First-principles data

Al4V2ScHfSb4 (C222) (periodic 2/2 multilayer) was studied in PBEsol, where its average distance d_avg from Hf to the 10 nearest atoms equals 2.924 Å.